{"compound": "Pd7 Rh2", "space_group": "Fmmm", "method": "SevenNet-l3i5 (machine-learned potential)", "remark": "without LO-TO splitting", "highest optical phonon frequency at Γ [cm-1]": 178}
{"compound": "Cd5 S3 Se3 Zn1", "space_group": "P3m1", "method": "Stillinger-Weber (force field)", "remark": "without LO-TO splitting", "highest optical phonon frequency at Γ [cm-1]": 408}
{"compound": "La1 O3", "space_group": "Cmcm", "method": "MACE-MPA-0 (machine-learned potential)", "remark": "without LO-TO splitting", "highest optical phonon frequency at Γ [cm-1]": 1045}
{"compound": "B2 Ga1 N4 Sc1", "space_group": "I-4m2", "method": "PBEsol", "remark": "without LO-TO splitting", "highest optical phonon frequency at Γ [cm-1]": 1571}
{"compound": "As5 In6 Sb1", "space_group": "P3m1", "method": "MACE-MPA-0+D3(BJ) (machine-learned potential)", "remark": "without LO-TO splitting", "highest optical phonon frequency at Γ [cm-1]": 221}
{"compound": "Ca2 O6 Pb1 Ta1", "space_group": "R3", "method": "MACE-MPA-0 (machine-learned potential)", "remark": "without LO-TO splitting", "highest optical phonon frequency at Γ [cm-1]": 706}
{"compound": "Zn4SSeTe2", "space_group": "P-4m2", "method": "SevenNet-l3i5 (machine-learned potential)", "remark": "without LO-TO splitting", "highest optical phonon frequency at Γ [cm-1]": 255}
{"compound": "Ga1 In3 P4", "space_group": "Amm2", "system": "+1.5% isotropic strain within the (001) plane", "method": "PBEsol", "remark": "without LO-TO splitting", "highest optical phonon frequency at Γ [cm-1]": 334}
{"compound": "Cr1 Fe2 Pt1", "space_group": "I-4m2", "method": "PBEsol", "remark": "doubtful; without LO-TO splitting", "highest optical phonon frequency at Γ [cm-1]": 264}
{"compound": "Mg3BN3 (magnesium boron nitride)", "space_group": "P4/mmm", "system": "+1.5% isotropic strain within the (100) plane", "method": "SOGGA11", "remark": "without LO-TO splitting", "highest optical phonon frequency at Γ [cm-1]": 1724}
{"compound": "Co1 Mg2 Sc2", "space_group": "I4/mmm", "method": "PBEsol", "remark": "without LO-TO splitting", "highest optical phonon frequency at Γ [cm-1]": 272}
{"compound": "4H-GeC", "space_group": "P63mc", "system": "-4.5% uniaxial strain along [0001]", "method": "r2SCAN+D3(BJ)-ATM", "remark": "without LO-TO splitting", "highest optical phonon frequency at Γ [cm-1]": 855}
{"compound": "LiZnGe", "space_group": "P63/mmc", "method": "PBEsol", "remark": "without LO-TO splitting", "highest optical phonon frequency at Γ [cm-1]": 339}
{"compound": "Cr1 Hf2 Rh1", "space_group": "P4/mmm", "method": "PET-OMat-S (machine-learned potential)", "remark": "without LO-TO splitting", "highest optical phonon frequency at Γ [cm-1]": 228}
{"compound": "Ga1 N4 Sc1 Y2", "space_group": "Cmmm", "method": "r²SCAN", "remark": "without LO-TO splitting", "highest optical phonon frequency at Γ [cm-1]": 654}
{"compound": "Cd2LaNi", "space_group": "Cmcm", "method": "PET-OMat-S (machine-learned potential)", "remark": "without LO-TO splitting", "highest optical phonon frequency at Γ [cm-1]": 158}
{"compound": "quadruple perovskite YV4Cu3O12", "method": "PET-OMat-S (machine-learned potential)", "remark": "without LO-TO splitting", "highest optical phonon frequency at Γ [cm-1]": 586}
{"compound": "Be4 Hg1 Te5", "space_group": "I-4m2", "method": "PBEsol", "remark": "without LO-TO splitting", "highest optical phonon frequency at Γ [cm-1]": 514}
{"compound": "In2BP2As", "space_group": "Cm", "method": "MACE-MPA-0 (machine-learned potential)", "remark": "without LO-TO splitting", "highest optical phonon frequency at Γ [cm-1]": 530}
{"compound": "Al1 Lu1 Pt2", "space_group": "Fm-3m", "method": "HSE06", "remark": "without LO-TO splitting", "highest optical phonon frequency at Γ [cm-1]": 206}
{"compound": "Ni1 Pd5", "space_group": "P-62m", "method": "MACE-MPA-0 (machine-learned potential)", "remark": "without LO-TO splitting", "highest optical phonon frequency at Γ [cm-1]": 205}
{"compound": "C4H5N3O2", "space_group": "P1", "system": "at 4.5 gigapascals", "method": "HSE06+D3(BJ)", "remark": "without LO-TO splitting", "highest optical phonon frequency at Γ [cm-1]": 3297}
{"compound": "SrZrTeO6", "space_group": "P312", "method": "N12", "remark": "without LO-TO splitting", "highest optical phonon frequency at Γ [cm-1]": 680}
{"compound": "Ge2 Np1 Pt2", "space_group": "I4/mmm", "method": "PBEsol", "remark": "not the ground state; without LO-TO splitting", "highest optical phonon frequency at Γ [cm-1]": 278}